1. Cd2GePbP4 in I-4, on the lattice of Zn2GePbP4: r²SCAN mean distance to the nearest neighbour 2.340 Å, mean distance from the Cd site to its 4 nearest neighbours 2.461 Å